{"formula": "CaMnO₈P₂Sr", "sg": "P1̄, #2", "xc": "r2SCAN+U", "phonon mean free path at 50% cumulative lattice thermal conductivity at 300 K (BTE, r2SCAN+U) [nm]": 16.2, "Γ_4ph/Γ_total of heat-carrying phonons at 300 K (r2SCAN+U, BTE) [%]": 10.0}
{"formula": "FeMg₃₀NbO₃₂", "sg": "P4/mmm, #123", "xc": "r2SCAN+U", "phonon mean free path at 50% cumulative lattice thermal conductivity at 300 K (BTE, r2SCAN+U) [nm]": 109.7, "Γ_4ph/Γ_total of heat-carrying phonons at 300 K (r2SCAN+U, BTE) [%]": 3.2}
{"formula": "Mg₄O₅V", "sg": "I4/m, #87", "xc": "r2SCAN+U", "phonon mean free path at 50% cumulative lattice thermal conductivity at 300 K (BTE, r2SCAN+U) [nm]": 71.1, "four-phonon contribution to the total scattering of heat-carrying phonons at 300 K (r2SCAN+U) [%]": 6.22}
{"formula": "Gd₂O₁₅W₄", "sg": "P2₁/c, #14", "xc": "r2SCAN+U", "phonon mean free path at 50% cumulative lattice thermal conductivity at 300 K (BTE, r2SCAN+U) [nm]": 16.9, "Γ_4ph/Γ_total of heat-carrying phonons at 300 K (r2SCAN+U, BTE) [%]": 31.5}
{"formula": "Fe₁₃O₁₅", "sg": "P1̄, #2", "xc": "r2SCAN+U", "phonon mean free path at 50% cumulative lattice thermal conductivity at 300 K (BTE, r2SCAN+U) [nm]": 26.5, "Γ_4ph/Γ_total of heat-carrying phonons at 300 K (r2SCAN+U, BTE) [%]": 5.0}
{"formula": "ScV2O6", "sg": "Cm", "xc": "r2SCAN+U", "phonon mean free path at 50% cumulative lattice thermal conductivity at 300 K (BTE, r2SCAN+U) [nm]": 7.0, "Γ_4ph/Γ_total of heat-carrying phonons at 300 K (r2SCAN+U, BTE) [%]": 12.4}
{"formula": "Fe₂HgO₄", "sg": "Fd3̄m, #227", "xc": "r2SCAN+U", "phonon mean free path at 50% cumulative lattice thermal conductivity at 300 K (BTE, r2SCAN+U) [nm]": 7.3, "Γ_4ph/Γ_total of heat-carrying phonons at 300 K (r2SCAN+U, BTE) [%]": 8.8, "increase in κ_L for isotopically pure versus natural material at 300 K in r2SCAN+U [%]": 0.3}
{"formula": "O₅SrV₂", "sg": "Pmmn, #59", "xc": "r2SCAN+U", "phonon mean free path at 50% cumulative lattice thermal conductivity at 300 K (BTE, r2SCAN+U) [nm]": 29.4, "Γ_4ph/Γ_total of heat-carrying phonons at 300 K (r2SCAN+U, BTE) [%]": 5.3, "proportion of r2SCAN+U κ_lat remaining with grain-boundary scattering in 50 nm grains at 300 K [%]": 59.1}
{"formula": "CrVMoO7", "sg": "P-1", "xc": "r2SCAN+U", "phonon mean free path at 50% cumulative lattice thermal conductivity at 300 K (BTE, r2SCAN+U) [nm]": 5.8, "Γ_4ph/Γ_total of heat-carrying phonons at 300 K (r2SCAN+U, BTE) [%]": 28.5}
{"formula": "FeO₆PdSr₂", "sg": "R3̄, #148", "xc": "r2SCAN+U", "phonon mean free path at 50% cumulative lattice thermal conductivity at 300 K (BTE, r2SCAN+U) [nm]": 1.7, "Γ_4ph/Γ_total of heat-carrying phonons at 300 K (r2SCAN+U, BTE) [%]": 22.0}
{"formula": "AlCr₃Li₄O₈", "sg": "P2/m, #10", "xc": "r2SCAN+U", "phonon mean free path at 50% cumulative lattice thermal conductivity at 300 K (BTE, r2SCAN+U) [nm]": 29.7, "Γ_4ph/Γ_total of heat-carrying phonons at 300 K (r2SCAN+U, BTE) [%]": 11.3}
{"formula": "Mg₃MnO₄", "sg": "I4/mmm, #139", "xc": "r2SCAN+U", "phonon mean free path at 50% cumulative lattice thermal conductivity at 300 K (BTE, r2SCAN+U) [nm]": 104.8, "Γ_4ph/Γ_total of heat-carrying phonons at 300 K (r2SCAN+U, BTE) [%]": 7.0}
{"formula": "C₂CaNiO₆", "sg": "R3̄, #148", "xc": "r2SCAN+U", "phonon mean free path at 50% cumulative lattice thermal conductivity at 300 K (BTE, r2SCAN+U) [nm]": 25.6, "Γ_4ph/Γ_total of heat-carrying phonons at 300 K (r2SCAN+U, BTE) [%]": 10.0}
{"formula": "rutile CrO₂", "sg": "P4₂/mnm, #136", "xc": "r2SCAN+U", "phonon mean free path at 50% cumulative lattice thermal conductivity at 300 K (BTE, r2SCAN+U) [nm]": 50.7, "Γ_4ph/Γ_total of heat-carrying phonons at 300 K (r2SCAN+U, BTE) [%]": 2.6}
{"formula": "As₂CoO₆", "sg": "P3̄1m, #162", "xc": "r2SCAN+U", "phonon mean free path at 50% cumulative lattice thermal conductivity at 300 K (BTE, r2SCAN+U) [nm]": 50.1, "Γ_4ph/Γ_total of heat-carrying phonons at 300 K (r2SCAN+U, BTE) [%]": 4.5, "proportion of r2SCAN+U κ_lat remaining with grain-boundary scattering in 50 nm grains at 300 K [%]": 49.1}
{"formula": "tavorite FFeO₄S", "sg": "C2/c, #15", "xc": "r2SCAN+U", "phonon mean free path at 50% cumulative lattice thermal conductivity at 300 K (BTE, r2SCAN+U) [nm]": 17.1, "Γ_4ph/Γ_total of heat-carrying phonons at 300 K (r2SCAN+U, BTE) [%]": 26.0}